compound & symmetry & measured & theory & E$_{form}$ [eV per atom] \\
\hline
PbInI2Cl & Cmcm & - & r2SCAN+rVV10 & -0.84 \\
Na5SbS4Br2 & Amm2 & - & r2SCAN+rVV10 & -1.19 \\
orthorhombic NH$_{4}$MnPO$_{4}$·H$_{2}$O & Pnma & - & r2SCAN+U+rVV10 & -1.46 \\
tetragonal NpNa$_{2}$Cl$_{6}$ & P4$_{2}$/mnm & - & r2SCAN+rVV10 & -2.19 \\
tetragonal GaMnTi$_{2}$ & P4/mmm & - & r²SCAN & -0.34 \\
triclinic PtP$_{2}$O$_{7}$ & P$\bar{1}$ & - & r²SCAN & -1.77 \\
Y6RhTe5 & C2/m & - & r2SCAN+rVV10 & -1.49 \\
tetragonal Ag$_{8}$Pd & I4/mmm & - & r²SCAN & -0.03 \\
orthorhombic GaBi$_{3}$Se$_{6}$ & Cmc2$_{1}$ & - & r2SCAN+rVV10 & -0.44 \\
elpasolite-type GaNaK$_{2}$F$_{6}$ & - & - & r²SCAN & -3.09 \\
Ba2AlIr3O12 & R-3m & - & r²SCAN & -1.65 \\
monoclinic K$_{2}$Te$_{4}$O$_{9}$ & P2$_{1}$/c & - & r²SCAN & -1.33 \\
orthorhombic Au$_{3}$CuCa$_{4}$ & Pmm2 & - & r²SCAN & -0.67 \\
Cs2SO4 & Pnma & formation enthalpy -1443 kJ/mol (298 K) & r²SCAN & -2.04 \\
Ba3ScNp2O9 & Cm & - & r2SCAN+U & -3.45 \\
hexagonal ZnPd$_{2}$Mg$_{3}$Y$_{3}$ & P$\bar{6}$2m & - & r²SCAN & -0.55 \\